PBEsol+D3 gives monoclinic LiO2Cl in C2/c an electron band mass of 0.67 m0.

DFT-PBEsol gives tetragonal Zn3Se2Te in I-4m2 an electron band mass of 0.08 m0.

DFT-PBEsol predicts that MgCd4TeS4 in Imm2 has an electron band mass of 0.13 m0.

DFT-HSE06 predicts that monoclinic AlGa2PTe3 in Cm (remark: doubtful) has an electron band mass of 0.28 m0.

r2SCAN+D3(BJ)-ATM+SOC predicts that monoclinic ThBaRb2Te4 in P2/m has an electron band mass of 0.68 m0.

r2SCAN+rVV10 gives monoclinic CdZn5MgSe7 in Cm an electron band mass of 0.13 m0.

r2SCAN+D4 gives tetragonal Ca2NaRbP2 in P4mm an electron band mass of 0.64 m0.

DFT-r2SCAN gives monoclinic InTlCaCl4 in Cm an electron band mass of 0.62 m0.

DFT-PBEsol gives Mg2ZnCd3Se3Te3 in Cm an electron band mass of 0.10 m0.

DFT-r2SCAN gives Sn2HfSiO8 in Cmmm an electron band mass of 0.32 m0.

PBEsol+D3(BJ) predicts that hexagonal CuLaO2 in P63/mmc has an electron band mass of 0.85 m0.

DFT-r2SCAN predicts that Rb2CaCl2Br2 in I4/mmm has an electron band mass of 0.40 m0.